Simulation summary

1. CaNb3O8 (space group Cm): PBEsol+DMFT at 600 K, paramagnetic mass enhancement m*/m from DFT+DMFT 1.67, DMFT Sommerfeld coefficient C_el/T per formula unit 29.2 mJ/(mol K²), instantaneous on-site magnetic moment m_inst (DMFT) 1.452 Bohr magnetons, long-lived local magnetic moment (DMFT) 0.48 Bohr magnetons
2. monoclinic CaI4Li2 (space group C2/m): AFQMC on cohesion (against r2SCAN+rVV10) auxiliary-field quantum Monte Carlo correction to the cohesive energy 0.00 eV/atom
3. rhombohedral Li2MnO6W (space group R3), start: r²SCAN: DFT (r2SCAN) starting DFT (r2SCAN) gap for G0W0 1.61 eV
4. triclinic CaNbO4 (space group P-1): r2SCAN total magnetic moment per atom 0.00 μB per atom
5. Ho3O4Cl (space group Cmcm), (001) surface: r2SCAN+rVV10 surface energy γ 1.11 J/m²
6. rhombohedral La3O6Sc (space group R-3), (21-31) facet: r2SCAN surface energy γ 0.99 J/m²
7. Cs2CeCl6 (space group Fm-3m): r2SCAN formation enthalpy -2.36 eV/atom [experimental value: Cs2CeCl6 (phase not stated): formation enthalpy = -1974.1 kJ/mol (298 K)]
8. orthorhombic BaMg2O3 (space group Immm): diffusion Monte Carlo on cohesion (with LDA's fixed nodes) DMC cohesive energy 5.05 eV/atom